## 6-cation-layer (011̄1) free-standing slab of La₂O₃ in the hexagonal P-3m1 phase, indexed with a = 3.9 Å, b = 3.9 Å, c = 6.1 Å, (2×1) slab, each surface with 8 adsorbed H₂O per 55 Å²
r²SCAN+rVV10 results
remark: not checked against measurements
surface stress along the cell's 7.86 Å edge (positive if tensile): -1.14 N/m
surface stress perpendicular to the cell's 7.86 Å edge (positive if tensile): -1.26 N/m
magnitude of the shear surface stress along the cell's 7.86 Å edge: 0.02 N/m